hybrid DFT (HSE06) run on Sr2PbO4-type cadmium orthostannate, Si at the Cd position, 1 out of 8 (remark: doubtful) finished: total magnetization of the cell = 0.333 μ_B, maximum local spin moment = 0.215 μ_B
DFT (PBEsol) run on AlO3V (C2/m) finished: formation energy per atom = -2.65 eV/atom
DFT (PBEsol) run on AgDyTe2(001) surface (P-421m), 4.7 Å thick layer finished: spin polarization near the Fermi level = -88.39 %, maximum local spin moment = 4.793 μ_B
DFT (PBEsol) run on TiMoN (P4/nmm) finished: average volume per atom = 11.6 Å3/atom
PET-OMat-S (machine-learned potential) run on Al5Cr2V2 (Immm) finished: Γ-point frequency of the computational cell's topmost phonon branch = 372.2 cm⁻¹
DFT (r2SCAN) run on GaMo6Pt (Pm-3), neutral missing Mo atom, 32-atom simulation cell finished: mean outward relaxation of the nearest neighbours around the defect = -0.020 angstrom, maximum change in position of a host atom = 0.152 angstrom
WC run on Au8Cu2Mn, (110)-oriented film, thickness: approx. 8 Å, indexing: ordered cell finished: magnetization M = 0.40 μB/atom
optB88-vdW run on ZrTe2 (zirconium ditelluride) (C2/m), (010) slab, 3.9 Å thick layer (remark: doubtful: it includes the strain energy of another functional's geometry) finished: surface energy γ = 0.51 J m-2
DFT (PBEsol) run on AuC2Li (P-6m2) finished: theoretical density = 5.984 g/cm³, mean nearest-neighbour distance = 1.679 angstrom
PBEsol+DMFT run on PtSe6V2 (C2/m), ultrathin sheet, thickness 1 layer finished: largest long-lived d-shell local moment in the paramagnetic state = 0.870 μ_B, max. instantaneous d moment = 1.987 μ_B, quasiparticle mass enhancement = 1.905
DFT (r2SCAN) run on C3Ge7Si4 (R3m), neutral missing Ge atom (site 2 of 7), 42-atom simulation cell finished: mean outward relaxation of the nearest neighbours around the defect = -0.377 angstrom, maximum change in position of a host atom = 0.441 angstrom
DFT (PBEsol) run on Au6Ge3Sr2 (P31m), neutral missing Au atom (10-fold site), 33-site supercell, all Δμ = 0 relative to the elemental phases (remark: doubtful: a label or description may not fit the structure that was computed) finished: E_form = 0.79 eV
BLYP run on GaS3SeZr2 (C2/m) finished: computed bandgap energy = 0.00 eV
DFT (LDA) run on AsBaHMg (P4/nmm) finished: elastic Debye temperature θ_D = 288.1 K
MACE-MPA-0 (machine-learned potential) run on Cs4Ac3YTe8 (C2/m) finished: bulk modulus K = 24 GPa
DFT (r2SCAN) run on AsAuLa(11-20) surface (P63/mmc), 4.4 Å thick layer finished: surface energy γ = 0.88 J m-2
DFT (r2SCAN) run on V14MoIr (P4/mmm), neutral V vacancy (site 1 of 5), 32-atom cell finished: DOS within ~0.4 eV of E_F = 1.242 states/eV per atom
SevenNet-0 (machine-learned potential) run on Co2FeNi2Pt3(110) surface (P4mm), 3.8 Å thick layer finished: surface energy γ = 1.79 J m-2
HSEsol run on Ga2Rh3V (P4/mmm), Cd at the Ga position, 1 out of 8 finished: DOS within ~0.4 eV of E_F = 0.410 states/eV per atom
MGGAC run on MgC2 (magnesium acetylide) (P42/mnm), (110) slab, 8.3 Å thick layer finished: computed E_g^dir = 3.388 eV
MACE-MPA-0+D3(BJ) (machine-learned potential) run on AlIn2Se2Te (Cm) finished: formation energy per atom = -0.44 eV/atom
DFT (r2SCAN) run on Bi3OSe3 (P63/m), neutral missing Se atom, 28-atom simulation cell finished: mean outward relaxation of the nearest neighbours around the defect = -0.246 angstrom, maximum change in position of a host atom = 1.220 angstrom
r2SCAN+SOC run on Ge3Y5 (P63/mcm), La at the Y position (8-fold site), 1 out of 20 (remark: doubtful: it includes the strain energy of another functional's geometry) finished: ΔE_sub = 0.45 eV
hybrid DFT (HSE06) run on ZnGeO3 (Pnma), Fe substituting for Zn, 1 in 8 (remark: doubtful: it includes the strain energy of another functional's geometry) finished: ΔE_sub = -0.07 eV